Computed values

Within ωB97M-V/SMD//B3LYP-D4 with 12 explicit outer waters, NH3 binding to [In(NH3)(H2O)5]³⁺ in water (giving [In(NH3)2(H2O)4]³⁺ + H2O) (remark: this method missed its lab check; the method's mean absolute error on like measurements is 1.8 log units) is found to have a log10 of the binding constant at 25 °C of 2.4 and a standard Gibbs energy of reaction at 25 °C of -13.5 kJ/mol.